First-principles data

A neutral Cu-on-Ag antisite in Ag2CuAl9 in P-3 (36-atom cell) was studied in HSE12s, where its density of states within about 0.4 eV of the Fermi energy equals 0.302 states/eV per atom.
Within mBEEF, a Cs-on-Ba substitution (CsBa) in cubic InPt4Ba in F-43m (1 of 4 replaced) is found to have a density of states within about 0.4 eV of the Fermi energy of 0.414 states/eV per atom.
Within HSE06 hybrid DFT, an Ir-on-Ni substitution (IrNi) in L12 SnNi3 (4.17% Ir substitution) is found to have a density of states within about 0.4 eV of the Fermi energy of 0.526 states/eV per atom.
Within MS1, an In-on-Ge substitution (InGe) in orthorhombic RhIrGe4 in Fddd (1 of 16 replaced) is found to have a density of states within about 0.4 eV of the Fermi energy of 0.418 states/eV per atom.
Within r2SCAN meta-GGA, a neutral Nb vacancy (VNb) in tetragonal NbHfO4 in P-42_1m (24 atoms per supercell) (remark: doubtful: a missing or small moment may come from starting with too little spin, or none) is found to have a density of states within about 0.4 eV of the Fermi energy of 0.383 states/eV per atom.
Within DFT-LDA, a C-on-N substitution (C_N) (site 5 of 7) in rhombohedral VZrHf5N7 in R3m (14.3% C substitution) (remark: not the ground state; doubtful) is found to have a density of states within about 0.4 eV of the Fermi energy of 0.410 states/eV per atom.
Within HISS, P substituting for Te (site 1 of 2) in Hf2Se3Te in P3m1 (1 in 8) is found to have a density of states within about 0.4 eV of the Fermi energy of 0.074 states/eV per atom.
A Zn-on-Mg substitution (ZnMg) in cubic RuMgBa2O6 in Fm-3m (1 of 4 replaced) was studied in DFT (PBEsol) (remark: not the ground state), where its density of states within about 0.4 eV of the Fermi energy equals 0.418 states/eV per atom, its spin polarisation near the Fermi level equals 53.59 %, its M_tot per cell equals 7.647 μB and its largest single-site spin moment (m_max) equals 0.993 μB.
Within r2SCAN meta-GGA, a Zn-on-In substitution (ZnIn) in rhombohedral InAuPtSr in R3m (1 of 8 replaced) (remark: doubtful: the average over energy may be far from the value at the Fermi level itself, and can even change the other way) is found to have a density of states within about 0.4 eV of the Fermi energy of 0.377 states/eV per atom.
Within r2SCAN+D3(BJ), Nb substituting for Ta in TaPtSe3Te in Cm (16.7% Nb) is found to have a density of states within about 0.4 eV of the Fermi energy of 0.470 states/eV per atom.
Within r2SCAN meta-GGA, a Cd-on-Ca substitution (CdCa) in rhombohedral Al2PtCa in R3m (1 of 8 replaced) (remark: doubtful) is found to have a density of states within about 0.4 eV of the Fermi energy of 0.347 states/eV per atom.
An Al-on-Pd substitution (AlPd) (site 1 of 4) in keithconnite (Pd20Te7) (1 of 20 replaced) was studied in r2SCAN+SOC, where its density of states within about 0.4 eV of the Fermi energy equals 0.415 states/eV per atom.
Within HSE06 hybrid DFT, a neutral Sc vacancy (8-fold site) in Sc4Rh2CuZn in R-3m (32-atom cell) is found to have a density of states within about 0.4 eV of the Fermi energy of 0.517 states/eV per atom.
Within DFT (PBEsol), N substituting for O (site 1 of 3) in gamma-Ti3O5 in C2/c (1 in 20) is found to have a density of states within about 0.4 eV of the Fermi energy of 0.618 states/eV per atom.
Within BEEF-vdW, a Br-on-Se substitution (BrSe) (site 1 of 2) in rhombohedral La8As3PSe4 in R-3m (1 of 8 replaced) is found to have a density of states within about 0.4 eV of the Fermi energy of 0.540 states/eV per atom.
A Ti-on-Zr substitution (TiZr) in orthorhombic CuZrGe in Pnma (1 of 8 replaced) was studied in HSE06 hybrid DFT, where its density of states within about 0.4 eV of the Fermi energy equals 0.334 states/eV per atom.